Simulation summary

With r2SCAN, we obtain for the (001) surface plane of CuMgO8Se2 (#14) (O termination above O, Se, O and O) an energy of filled surface states above the top of the valence band of 0.88 eV and a tensile surface stress τ averaged over in-plane directions of 0.2 N/m.
With r2SCAN, we obtain for the (110) surface plane of Cs2LiO4V (#36) (Cs termination above O and O) an energy of filled surface states above the top of the valence band of 0.17 eV and a tensile surface stress τ averaged over in-plane directions of 0.1 N/m.
Calculations on the (100) surface of NaAlF4 (Cmcm) (ending in NaAlF4 over NaAlF4) with r2SCAN yield an energy of filled surface states above the top of the valence band of 0.74 eV, an unoccupied surface-state position below the conduction band edge of 0.71 eV and a tensile surface stress τ averaged over in-plane directions of 0.7 N/m.
With r2SCAN, we obtain for the (111) surface plane of magnesium scandium selenide spinel (a half layer of Sc termination above Mg) an energy of filled surface states above the top of the valence band of 0.38 eV and a tensile surface stress τ averaged over in-plane directions of 0.2 N/m.
Calculations on the (011) surface plane of CuIrS4Si (#74) (a half layer of Ir termination above Cu) with r2SCAN yield an energy of filled surface states above the top of the valence band of 0.24 eV, an unoccupied surface-state position below the conduction band edge of 0.95 eV and a tensile surface stress τ averaged over in-plane directions of -0.4 N/m.
Calculations on the (100) surface plane of CaCrO7P2 (#2) (O termination above O) with r²SCAN+U yield an energy of filled surface states above the top of the valence band of 0.17 eV, an unoccupied surface-state position below the conduction band edge of 0.25 eV and a tensile surface stress τ averaged over in-plane directions of 2.0 N/m.
With r2SCAN, we obtain for the (110) surface plane of H5K3Zn (#140) (a half layer of K2H2 termination above K) an energy of filled surface states above the top of the valence band of 0.26 eV, an unoccupied surface-state position below the conduction band edge of 0.56 eV and a tensile surface stress τ averaged over in-plane directions of -0.1 N/m.
Calculations on the (10-11) surface plane of silver indium molybdate (#164) (a half layer of Ag termination above O) with r2SCAN yield an energy of filled surface states above the top of the valence band of 0.20 eV and a tensile surface stress τ averaged over in-plane directions of 0.4 N/m.
Calculations on the (001) surface plane of Ag2AsO6V (#2) (a half layer of O termination above Ag) with r2SCAN yield an energy of filled surface states above the top of the valence band of 0.28 eV and a tensile surface stress τ averaged over in-plane directions of 0.2 N/m.
With r2SCAN, we obtain for the (210) surface plane of inverse spinel magnesium indate (#91) (a half layer of Mg2O4 termination above MgIn3O4) an energy of filled surface states above the top of the valence band of 0.63 eV and a tensile surface stress τ averaged over in-plane directions of 0.8 N/m.
Calculations on the (110) surface plane of GaNOZn (#26) (GaNOZn termination above GaNOZn) with r2SCAN yield an energy of filled surface states above the top of the valence band of 0.57 eV and a tensile surface stress τ averaged over in-plane directions of -1.2 N/m.
With r2SCAN, we obtain for the (100) surface plane of trizinc diborate (#2) (a half layer of Zn2O4 termination above Zn) an energy of filled surface states above the top of the valence band of 0.58 eV and a tensile surface stress τ averaged over in-plane directions of -0.1 N/m.
Calculations on the (100) surface plane of krieselite (Al2F2GeO4) (a half layer of O2F4 termination above 2 Al) with r2SCAN yield an energy of filled surface states above the top of the valence band of 1.48 eV and a tensile surface stress τ averaged over in-plane directions of 0.0 N/m.
With r2SCAN, we obtain for the (101) surface plane of BaCuO7V2 (#62) (2 O termination above Cu, V, 2 O and 2 O) an energy of filled surface states above the top of the valence band of 0.17 eV, an unoccupied surface-state position below the conduction band edge of 0.24 eV and a tensile surface stress τ averaged over in-plane directions of -0.4 N/m.
Calculations on the (11-20) surface plane of 14H-carborundum (#156) (SiC termination above SiC) with r2SCAN yield an energy of filled surface states above the top of the valence band of 0.46 eV, an unoccupied surface-state position below the conduction band edge of 0.72 eV and a tensile surface stress τ averaged over in-plane directions of -1.1 N/m.
Calculations on the (100) surface plane of Ba2O4V (#139) (Ba2O4V termination above Ba2O4V) with r²SCAN+U yield an energy of filled surface states above the top of the valence band of 0.67 eV, an unoccupied surface-state position below the conduction band edge of 0.16 eV and a tensile surface stress τ averaged over in-plane directions of 0.7 N/m.
With r2SCAN, we obtain for the (010) surface plane of beta-triboron silicide (a half layer of Si termination above Si) an energy of filled surface states above the top of the valence band of 0.81 eV, an unoccupied surface-state position below the conduction band edge of 0.18 eV and a tensile surface stress τ averaged over in-plane directions of 2.2 N/m.
Calculations on the (20-1) surface plane of Ba2F8Ru (#12) (F termination above F and Ba) with r2SCAN yield an energy of filled surface states above the top of the valence band of 0.15 eV and a tensile surface stress τ averaged over in-plane directions of 0.3 N/m.
With r2SCAN, we obtain for the (001) surface plane of Nb2O15P4 (#4) (O termination above 2 O) an energy of filled surface states above the top of the valence band of 1.00 eV, an unoccupied surface-state position below the conduction band edge of 0.16 eV and a tensile surface stress τ averaged over in-plane directions of 0.0 N/m.
With r²SCAN+U, we obtain for the (010) surface of Nd2CoMnO6 (P21/c) (ending in O over O and Nd) (remark: 4f levels left out) an energy of filled surface states above the top of the valence band of 0.25 eV, an unoccupied surface-state position below the conduction band edge of 0.53 eV and a tensile surface stress τ averaged over in-plane directions of 0.8 N/m.
With r2SCAN, we obtain for the (001) surface plane of B2CaO6Sr2 (#12) (Sr termination above 2 O) an energy of filled surface states above the top of the valence band of 0.21 eV and a tensile surface stress τ averaged over in-plane directions of 0.0 N/m.
Calculations on the (001) surface plane of Al2Cs2O9P2 (#2) (O termination above Cs) with r2SCAN yield an energy of filled surface states above the top of the valence band of 0.39 eV and a tensile surface stress τ averaged over in-plane directions of 0.5 N/m.
With r2SCAN, we obtain for the (14-50) surface of Sc3GaO6 (R-3) (ending in O over Sc3O5) an energy of filled surface states above the top of the valence band of 0.93 eV, an unoccupied surface-state position below the conduction band edge of 0.89 eV and a tensile surface stress τ averaged over in-plane directions of 0.1 N/m.
With r2SCAN, we obtain for the (110) surface plane of zirconium(IV) oxide (#29) (2 O termination above O) an energy of filled surface states above the top of the valence band of 0.37 eV and a tensile surface stress τ averaged over in-plane directions of -0.6 N/m.